Calculated properties

| Compound | Symmetry | Functional | Remark | Directional harmonic mean hole mass ⟨1/mh*⟩⁻¹ [m₀] |
|---|---|---|---|---|
| La2YAlO6 | P4/mmm | WC | doubtful | 0.673 |
| silver(I) tellurite (Ag2TeO3) | #28 | PBE+D4 | - | 1.566 |